Simulation summary

Calculations on a vacancy–Cd defect pair (Va_N–Cd_Ga) in GaN (charge +1, spin 1/2, about Cs symmetry, nucleus: Ga with 3 N at 1.89 to 1.90 Å, 3.18 Å from the atom with the most spin, mean of 2 alike) with DD-PBE0 on HSE06 geometries (remark: this charge is never the stable one) yield a quadrupole coupling eQVzz/h of ⁶⁹Ga of 80.6 MHz and a net spin on the atom (in its Voronoi cell) of 0.145 electrons. Calculations on Ca on Ga's site next to a vacancy of O in beta-Ga2O3 (C2/m) (charge +2, spin 1/2, on the Ga site with 4 O at a mean 1.84 Å and the O site with 3 Ga at a mean 1.91 Å, about C1 symmetry, nucleus: Ga with 4 O at 1.83 to 1.86 Å, 3.36 Å from the atom with the most spin) with DD-PBE0 on HSE06 geometries yield a quadrupole coupling eQVzz/h of ⁶⁹Ga of 16.0 MHz and a net spin on the atom (in its Voronoi cell) of -0.002 electrons.